With rev-vdW-DF2, we obtain for MoO2Cl2(a) → MoO2Cl(a) + Cl(a) on Si-terminated t-MoSi2(112) predosed to a coverage of 7.3 H atoms/nm² (A = 1.24 nm²) (remark: the surface itself rearranges; the layer rearranges into a higher form than its reference, and a lower one may exist) a stretched Mo-Cl bond length in the TS geometry (bond breaking) of 3.38 Å, a ν‡ (magnitude of the imaginary frequency, fixed slab) of 12 cm-1 and a net charge on the adsorbate at the saddle point (Bader partitioning) of -2.91 e. Calculations on MoCl5* → MoCl4* + Cl* on the Mo/N-terminated β-Mo2N(001) surface with rev-vdW-DF2 (remark: it probably has a faster way to split) yield a stretched Mo-Cl bond length in the TS geometry (bond breaking) of 2.90 Å, a ν‡ (magnitude of the imaginary frequency, fixed slab) of 89 cm-1, a net charge on the adsorbate at the saddle point (Bader partitioning) of -1.46 e and a ΔZPE‡ (forward) of -0.02 eV. Calculations on the surface reaction MoCl4(ads) + Al(ads) → MoCl3(ads) + AlCl(ads) on Mo(321) with rev-vdW-DF2 (remark: the barrier may be too low, as DFT didn't follow the whole path; a reactant or product has no intact minimum) yield a stretched Mo-Cl bond length in the TS geometry (bond breaking) of 2.90 Å, a transition-state Cl–Al distance for the bond being formed of 2.50 Å, a ν‡ (magnitude of the imaginary frequency, fixed slab) of 93 cm-1, a net charge on the adsorbate at the saddle point (Bader partitioning) of -1.00 e and a ΔZPE‡ (forward) of -0.01 eV. With rev-vdW-DF2, we obtain for dissociation of adsorbed MoO2Cl into MoO2* and Cl* on Si-terminated Mo5Si3(110) (remark: the saddle is mainly another motion than the bond's breaking) a stretched Mo-Cl bond length in the TS geometry (bond breaking) of 3.32 Å, a ν‡ (magnitude of the imaginary frequency, fixed slab) of 220 cm-1, a net charge on the adsorbate at the saddle point (Bader partitioning) of -1.39 e and a ΔZPE‡ (forward) of -0.03 eV. With rev-vdW-DF2, we obtain for the decomposition of MoCl5* to MoCl4* + Cl* over silicon-terminated Mo3Si(110) with preadsorbed iodine (5.2 atoms/nm²) (A = 1.35 nm²) a stretched Mo-Cl bond length in the TS geometry (bond breaking) of 3.60 Å, a ν‡ (magnitude of the imaginary frequency, fixed slab) of 16 cm-1, a net charge on the adsorbate at the saddle point (Bader partitioning) of -0.68 e and a ΔZPE‡ (forward) of -0.01 eV.